Simulation summary

vacuum-separated HfO2 (101) slab containing 5 cation planes and constructed from the tetragonal structure (space group P42/nmc), top and bottom surfaces each with 4 HF added per 45 Å², Miller indices of the 3.6 × 3.6 × 5.2 Å cell; one-shot HSE06 on r²SCAN+rVV10 orbitals and geometries (remark: not checked against measurements; it may have no barrier to the lower form; sensitive to the arrangement of H; only metastable); change in ionization potential relative to the bare film (from the bulk VBM, averaged over both surfaces): -1.04 eV
freestanding (001)-oriented monoclinic Hf0.5Zr0.5O2 (P21/c) thin film with a thickness of 6 cation layers, Hf/Zr/Hf/Zr plane sequence, 1 O replaced per side per 27 Å² cell, with 2 Cl for every O removed; r²SCAN+rVV10 (remark: not checked against measurements); Δd_1,2/d_bulk (cation layers counted from the higher-vacuum-level face): -8.0 %; Δd_2,3/d_bulk (cation layers counted from the higher-vacuum-level face): -2.7 %; Δd_3,4/d_bulk (cation layers counted from the higher-vacuum-level face): -1.9 %; Δd_4,5/d_bulk (cation layers counted from the higher-vacuum-level face): -2.8 %; Δd_5,6/d_bulk (cation layers counted from the higher-vacuum-level face): -8.3 %